DFT results

DFT (r2SCAN) gives monoclinic RbCoRhS3 (P2_1/m) an electron density-of-states effective mass of 4.9 m0, a CB effective density of states at 300 K of 2.7e+20 cm^-3, an E(next same-spin CB) − E(lowest CB) of 0.12 eV, a mh* of 4.5 m0, a mdh* of 7.2 m0 and an effective valence band density of states (300 K) of 4.9e+20 cm^-3.

DFT (r2SCAN) gives tetragonal SrAu3Be (P4/nmm) a density of states at the Fermi energy of 0.31 per eV per atom.

DFT (r2SCAN) predicts that tetragonal Pt4Cu3Sb (I4/mmm) has a mean Pt Bader volume of 17.5 Å3, a mean Cu Bader volume of 10.4 Å3 and a mean Sb Bader volume of 14.9 Å3.

DFT (r2SCAN) predicts that orthorhombic ScFeC2 (Amm2) has a largest sphere-integrated spin magnetic moment of 1.68 μ_B.

DFT (r2SCAN) gives tetragonal Zr5CoRu4 (P4/mmm) a ratio of absorption cross-section to particle volume for a small sphere suspended in water at wavelengths of 400 to 700 nm of 10 μm²/μm³ and a ratio of absorption cross-section to particle volume for a small sphere suspended in water at wavelengths of 700 to 1350 nm of 4.8 μm²/μm³.

DFT (r2SCAN) predicts that monoclinic Ba3Sr3Ca (C2/m) has a minimum Sr–Ca interatomic distance of 3.95 Å and a minimum Ba–Ca interatomic distance of 4.02 Å.

r²SCAN+rVV10 shifted to the HSE06 gap predicts that monoclinic C14H15BrN2O2 (C2) has a lowest photon energy with direct absorption coefficient α_dir ≥ 1 μm⁻¹ of 3.90 eV, a calculated onset–gap separation (E_onset − E_gap) of 0.03 eV, a lowest photon energy with direct absorption coefficient α_dir ≥ 10 μm⁻¹ of 3.94 eV, an α_dir(589 nm) of 0.00 per μm and an ideal PCE at 0.5 μm absorber thickness (direct transitions only) of 0.1 %.

DFT (r2SCAN) gives tetragonal YFeNiP2 (I-4m2) an Y 4d partial density of states at the Fermi level per eV per Y atom of 0.31, a Fe 3d partial density of states at the Fermi level per eV per Fe atom of 0.65, a Ni 3d partial density of states at the Fermi level per eV per Ni atom of 0.26 and a P 3p partial density of states at the Fermi level per eV per P atom of 0.14.

DFT (r2SCAN) predicts that monoclinic Sr3Y2UN6 (C2/m) has a calculated direct gap Eg,dir with spin-orbit coupling included of 1.53 eV.

DFT (r2SCAN) gives hexagonal CaPd6Sb4 (P-6m2) a Ca 3d partial density of states at the Fermi level per eV per Ca atom of 0.24, a Pd 4d partial density of states at the Fermi level per eV per Pd atom of 0.26, a Sb 5s partial density of states at the Fermi level per eV per Sb atom of 0.064 and a Sb 5p partial density of states at the Fermi level per eV per Sb atom of 0.44.

r²SCAN shifted to the HSE06 gap predicts that triclinic CuV2Te2O10 (P-1) has a long-wavelength refractive index of 2.33, a high-frequency dielectric constant ε∞ of 5.45, an index of refraction n for 589 nm light of 2.45, a long-wavelength birefringence of 0.227, a birefringence at a wavelength of 589 nm of 0.279 and a constringence of 15.

DFT (r2SCAN) gives orthorhombic Ca3MgAu2 (Immm) (remark: metallic, and in good metals electrons carry most of the heat) a B/G of 2.51, a longitudinal speed of sound of 3.43 km s⁻¹, a transverse acoustic velocity of 1.75 km s⁻¹, an average sound speed v_avg of 1.96 km s⁻¹, a T_Debye of 196 K and a κL,min of 0.43 W/(m·K).

DFT (r2SCAN) gives orthorhombic YSn2 (Cmcm) a NN Sn–Sn separation of 2.95 Å and a minimum Y–Sn interatomic distance of 3.15 Å.

DFT (r2SCAN) predicts that trigonal Fr3Lu(PO4)2 (P-3m1) has a distance to the convex hull of 0.0 meV/atom, a mass density of 6.80 g/cc and a DFT+SOC formation energy of -2.715 eV/atom.

r²SCAN+rVV10 gives RbGeI3 (Pnma) a minimum Ge–I interatomic distance of 2.83 Å and a minimum Rb–I interatomic distance of 3.70 Å.

DFT (r2SCAN) gives Rb2(O2)F6 (P1) a me* of 4.60 m0.

r²SCAN+rVV10 predicts that La2YScSb4 (P2/m) has an ε2^inter(0.5 eV) of 1.3, an ε2^inter(0.75 eV) of 6.1, an ε2^inter(1 eV) of 15, an ε2^inter(1.25 eV) of 15, an ε2^inter(1.5 eV) of 13 and an ε2^inter(2 eV) of 12.

r²SCAN+rVV10 predicts that Ge2I3Br (C2/m) has an occupied Br 4p band center relative to the valence band maximum of -2.65 eV.

hybrid DFT (HSE06) gives monoclinic RhV2Te6 (C2/m) a calculated bandgap of 0.00 eV.

DFT (r2SCAN) predicts that trigonal V2W (P-3m1) has a density of states at the Fermi level with spin-orbit coupling of 1.15 per eV per atom and a cohesive energy with SOC of 5.67 eV/atom.

r²SCAN+rVV10 predicts that orthorhombic RbLuMgS3 (Cmcm) has a distance to the convex hull of 69 meV/atom, a cohesive energy of the solid of 4.66 eV/atom and a mass density of 4.13 g/cc.

DFT (r2SCAN) gives Pt4Zn3Ga (I4/mmm) a density of states at the Fermi level with spin-orbit coupling of 0.20 per eV per atom.

DFT (r2SCAN) predicts that La2AgAl3Ge4 (P-4m2) has an ε2^inter(0.5 eV) of 50, an ε2^inter(0.75 eV) of 34, an ε2^inter(1 eV) of 31, an ε2^inter(1.25 eV) of 32, an ε2^inter(1.5 eV) of 29 and an ε2^inter(2 eV) of 26.

DFT (r2SCAN) predicts that rhombohedral Sc2InN (R-3m) has a shear modulus μ of 72.8 GPa, a Young's modulus E of 178 GPa, a Poisson's ratio ν of 0.22, a mass density of 5.31 g/cc, a bulk modulus of elasticity of 108 GPa and a universal elastic anisotropy index of 0.34.